Simulation summary

r2SCAN+U gives tetragonal chromium molybdenum oxide (CrMoO4) [I41md, No. 109] a Curie temperature (Tc) of 213 K, a mean-field critical temperature of 301 K, a T_CW of 206 K, a spin wave (SW) bandwidth W_SW of 181 meV, a spin-wave stiffness constant D of 132 meV Å² and an exchange stiffness parameter of 3.3 pJ/m.
r2SCAN+U predicts that rhombohedral sodium silver manganese chloride (NaAgMn2Cl6) [R3, No. 146] has a Curie temperature (Tc) of 67 K, a mean-field critical temperature of 95 K, a T_CW of -106 K and a spin wave (SW) bandwidth W_SW of 9.9 meV.